Calculated properties

Formula & System & Method & Remark & m$_{spin}$(coated FM slab) − m$_{spin}$(uncoated FM slab) [μB per molecule] \\
\hline
clean Co(0001) & ordered monolayer of the alcohol C12H26O (R-OH → RO* + ½ H2, R = dodecyl), Γ = 3.81 molecules nm⁻², 1/cell & optB88-vdW on rev-vdW-DF2 geometries & not checked against measurements; uncertain by about 0.2 μB & 0.0 \\
bare Ni(111) & ordered monolayer of C6H6O (R-OH → RO* + ½ H2, R = phenyl), 3.21 molecules per nm², 1 per cell & r²SCAN+rVV10 on rev-vdW-DF2 geometries & not checked against measurements; uncertain by about 0.2 μB & -0.5 \\